Computed values

Sb2Se2Te (R3m, rhombohedral), Cl incorporated on the Te sublattice, +2% biaxial strain in the (0001) plane, 1/7 doping by PBEsol+D3 (remark: doubtful: it includes the strain energy of another functional's geometry) → substitutional energy -0.28 eV
Sb2As2Se3Te3 (Cm, monoclinic), P incorporated on the Se sublattice (site 1 of 3), site fraction 1/9 by MACE-MPA-0+D3(BJ) (machine-learned potential) → substitutional energy 1.12 eV